Calculated properties

BaLaFe8 in P-3m1, no. 164; DFT-r2SCAN; density: 6.26 g/cm3; decomposition energy (negative if stable): 67 meV atom⁻¹; cohesive energy (E_coh): 4.26 eV/atom; density of states at the Fermi level: 0.79 per eV per atom
CaEu3N2 in R3m, no. 160; DFT-r2SCAN; density: 5.95 g/cm3; decomposition energy (negative if stable): 3 meV atom⁻¹; cohesive energy (E_coh): 3.94 eV/atom; density of states at the Fermi level: 1.04 per eV per atom